Simulation summary

The band of the C-C stretch of CH3 bonded to C (the lower in wavenumber of 2 such; 2 modes per cell) at the reacting site after the step O-H* + SiMe3(NEt2) → O-SiMe2(NEt2)* + CH4 on amorphous SiO2 with a surface OH density of 4.1 nm⁻² (cell area 1.5 nm²) was studied in r2SCAN+rVV10 (remark: one small patch, and a learned potential made the glass; the product may have lower forms), where its mean length of the bonds involved in the stretch equals 1.524 Å, its Cartesian IFC between the bonded atoms in the bond direction equals 18.1 eV/Å² and its weight of the assigned motion in the band equals 28 %.